Computed values

RuCo3Ge3Si (R3), neutral Ge-on-Ru antisite, 32-atom cell, from the pure elements | DFT-PBEsol | energy of formation: 2.91 eV
antiperovskite Sr3NSb (Pm-3m, cubic) | DFT-PBEsol | Hill shear modulus: 41.29 GPa | VRH Young's modulus: 97.31 GPa | elastic tensor component C11: 111.1 GPa | elastic tensor component C12: 20.08 GPa | elastic tensor component C44: 38.69 GPa | ν (Hill average): 0.178